{"compound": "orthorhombic MgCaBaSbAs", "space_group": "Cmc2₁", "method": "r2SCAN+rVV10", "5p orbital population per Ba atom (occupied states)": 6.0, "centre of gravity of the occupied Ba 5p states with respect to the top of the valence band [eV]": -13.51, "5s orbital population per Sb atom (occupied states)": 1.8, "centre of gravity of the occupied Sb 5s states with respect to the top of the valence band [eV]": -8.51, "5p orbital population per Sb atom (occupied states)": 5.0, "centre of gravity of the occupied Sb 5p states with respect to the top of the valence band [eV]": -1.54}
{"compound": "NaLa2(CO3)3F", "space_group": "P-6m2", "method": "r2SCAN", "2p orbital population per O atom (occupied states)": 4.7, "centre of gravity of the occupied O 2p states with respect to the top of the valence band [eV]": -3.61, "2p orbital population per F atom (occupied states)": 5.5, "centre of gravity of the occupied F 2p states with respect to the top of the valence band [eV]": -3.74}
{"compound": "monoclinic NpAcBa₂O₆", "space_group": "P2₁/c", "method": "r2SCAN+U", "6d orbital population per Np atom (occupied states)": 1.6, "centre of gravity of the occupied Np 6d states with respect to the top of the valence band [eV]": -3.71, "5f orbital population per Np atom (occupied states)": 3.6, "centre of gravity of the occupied Np 5f states with respect to the top of the valence band [eV]": -1.62, "2p orbital population per O atom (occupied states)": 4.8, "centre of gravity of the occupied O 2p states with respect to the top of the valence band [eV]": -2.76}
{"compound": "tetragonal IrPdO₄", "space_group": "I4₁md", "method": "r2SCAN", "4d orbital population per Pd atom (occupied states)": 8.0, "centre of gravity of the occupied Pd 4d states with respect to the Fermi energy [eV]": -4.31, "5d orbital population per Ir atom (occupied states)": 6.5, "centre of gravity of the occupied Ir 5d states with respect to the Fermi energy [eV]": -4.14, "2p orbital population per O atom (occupied states)": 4.8, "centre of gravity of the occupied O 2p states with respect to the Fermi energy [eV]": -4.85}